[HSE06 on r2SCAN geometries] InP [F-43m], phosphorus vacancy in the phosphorus core of the Lomer dislocation, Burgers vector 1/2⟨110⟩, line along ⟨110⟩, glide plane (001), core structure: 5/7 ring, one defect per 16.7 Å of line (remark: the same calculation in r2SCAN missed its lab check in Si; includes the potential of a charged line, which depends on the cell; the crystal between the cell's cores is strongly sheared): binding energy to the dislocation (positive if they attract, charge +1) = 1.24 eV
[RPBE//rev-vdW-DF2] AlI3 adsorbed on Al/Co-terminated CoAl(110) precovered with 14.3 Al per nm², 0.91 nm² cell (remark: the same calculation in rev-vdW-DF2 missed its lab check on clean surfaces; an adsorbate has partly split; it may split as it lands; a ligand has nearly left the adsorbed molecule): change in adsorption energy from the clean surface (positive if weaker) = 0.21 eV
[PBEsol] AlRu [Pm-3m], randomly distributed Ge_Al substitutional defects, defect-to-lattice-site ratio 6.1:100, corresponding to 12% of the aluminum positions: typical distance from Ge to the nearest Ge = 3.82 Å, typical distance from Ge to the nearest Al = 2.97 Å, typical distance from Ge to the nearest Ru = 2.54 Å, typical distance from Al to the nearest Al = 2.94 Å, typical distance from Al to the nearest Ru = 2.57 Å, typical distance from Ru to the nearest Ru = 2.95 Å
[HSE06] monoclinic HfO2 [P21/c], C on O's site next to Sc on Hf's site, charge 0, spin 1/2, on the O site with 3 Hf at a mean 2.08 Å, about C1 symmetry, nucleus: Sc with 6 O at 2.11 to 2.22 Å and 1 C at 2.29 Å, part of the defect, 2.29 Å from the atom with the most spin: net spin on the atom (in its Voronoi cell) = 0.011 electrons, net s spin on the atom (in its PAW sphere) = 0.001 electrons, net p spin on the atom (in its PAW sphere) = 0.002 electrons, net d spin on the atom (in its PAW sphere) = 0.006 electrons
[RPBE//rev-vdW-DF2] ZnCl2 adsorbed on Ru(0001) precovered with 15.7 Zn per nm², 1.02 nm² cell (remark: the same calculation in rev-vdW-DF2 missed its lab check on clean surfaces; an adsorbed state may be short-lived): change in adsorption energy from the clean surface (positive if weaker) = 0.67 eV
[HSE06] zinc blende BN, V_B-Si_B associate, charge +1, spin 3/2, about Cs symmetry, nucleus: B with 4 N at 1.52 to 1.57 Å, 4.13 Å from the atom with the most spin, mean of 2 alike (remark: in a test radical the isotropic part was over 25% off the all-electron value): principal ¹¹B hyperfine value (smallest in size) = -4.51 MHz, principal ¹¹B hyperfine value (middle in size) = -7.48 MHz, principal ¹¹B hyperfine value (largest in size) = -8.19 MHz, core-polarization part of the isotropic ¹¹B hyperfine coupling = 0.58 MHz
[r2SCAN with HSE06 band edges] ZrPbO3 [Pbam], H_i (remark: a lower state may be missing; the carriers may be the host's own; the host's gap is unsure): transition level above valence band (+1/-1) = 2.94 eV, transition level below conduction band (+1/-1) = 0.92 eV
[r2SCAN + harmonic transition-state theory] Nb2N [P-31m], C_i migration, stable site: C in place of N, N pushed out, slowest path, the [001] direction (remark: not checked against measurements; the lowest interstitial has a host atom off its site, which may take a high barrier to reach; in the undisturbed crystal it would dissolve less, bind to vacancies more strongly and perhaps move faster; reaching this path from the most stable site may cost more): log10 of the diffusivity in m²/s (100 °C) = -52.3, log10 of the diffusivity in m²/s (400 °C) = -31.6, log10 of the diffusivity in m²/s (800 °C) = -22.1, activation energy of diffusion (Arrhenius slope at 400 °C) = 3.43 eV, log10 of the diffusion prefactor D0 in m²/s (400 °C) = -5.9